Simulation summary

Si0.933W0.067C [F-43m, No. 216], random solid solution | r²SCAN | volume: 10.6 Å³ per atom
ScPt0.238Ni0.762Sn [P-62m, No. 189], random solid solution | r²SCAN | volume: 18.1 Å³ per atom
SrCa3Pt [Pmn21] | r²SCAN+rVV10 | volume: 37.9 Å³ per atom
NiCo5S8 [F-43m, No. 216] | r²SCAN | volume: 14.7 Å³ per atom
BaSrIrCu [R3m, No. 160] | r²SCAN+rVV10 | volume: 32.3 Å³ per atom
InTaSe2 [P-6m2] | r²SCAN | volume: 23.9 Å³ per atom
Si2.222Te0.778N4 [P1], random alloy | r²SCAN (remark: The cell didn't keep the structure that is given, since its atoms moved up to 2.0 Å from their sites and the atoms of one kind of site moved 0.86 Å together, so its values are those of a distorted form) | volume: 12.1 Å³ per atom
(Sb0.9585Rh0.0415)2Se3 [Pnma, No. 62], random solid solution | r²SCAN+rVV10 | volume: 27.5 Å³ per atom